| crystal | case | functional | remark | infrared intensity (per cell, summed over both in-plane directions) [km/mol] |
|---|---|---|---|---|
| α-cristobalite SiO2(101) slab bearing 4.9 single silanols (≡Si-OH) per square nanometer of surface | band of the torsion of OH bonded to Si (one mode per cell) at the reacting site before the step Hf-O-H* + GaMe3 → Hf-O-GaMe2* + CH4 (earlier: HfCl4 binds at O-H and loses Cl as HCl, then H2O replaces the grafted group's Cl with OH, releasing HCl (three times)), 1.6 nm² cell | PBEsol | not checked against measurements; rough, from few k-points | 77 |